DFT results

PBEsol gives RbNaPb2SbAs (space group No. 8) a transverse speed of sound in a polycrystal of 1.372 km/s and an elastic Debye temperature of 141.2 K.
PBEsol predicts that Mg6Te5Se (space group No. 12) has a transverse speed of sound in a polycrystal of 2.667 km/s and an elastic Debye temperature of 301.4 K.
HSE06 gives Ga2AlInP3As (space group No. 8) a transverse speed of sound in a polycrystal of 3.343 km/s and an elastic Debye temperature of 393.1 K.
PET-OMAD-S+D3(BJ) (machine-learned potential) gives K2In2IBr5 (space group P1) (remark: doubtful: it relaxed to a cell whose proportions differ from the given one's by over 8%) a transverse speed of sound in a polycrystal of 1.138 km/s and an elastic Debye temperature of 117.9 K.
r2SCAN predicts that Ta8PdPt (space group P-1) has a transverse speed of sound in a polycrystal of 2.074 km/s and an elastic Debye temperature of 268.0 K.
MACE-MPA-0 (machine-learned potential) predicts that Hf2VMo3Si3 (space group No. 38) has a transverse speed of sound in a polycrystal of 3.273 km/s and an elastic Debye temperature of 435.1 K.
PET-OMat-S+D3(BJ) (machine-learned potential) predicts that Pt2IBr2Cl3 (space group No. 9) has a transverse speed of sound in a polycrystal of 1.251 km/s and an elastic Debye temperature of 139.2 K.
r2SCAN gives Ca6SeTe4S (space group No. 12) a transverse speed of sound in a polycrystal of 2.724 km/s and an elastic Debye temperature of 289.2 K.